Calculated properties

Formula	Symmetry	Theory	Remark	Excess enthalpy over a mechanical mixture of P2/m La3CuO6 and P2/m Y3CuO6 [meV/atom]
CuYLa2O6	P2/m	MS-PBEl	doubtful: the cell and its end members may not have kept one structure	31.36
CuY2LaO6	Pm	MS-PBEl	doubtful: the cell and its end members may not have kept one structure	24.50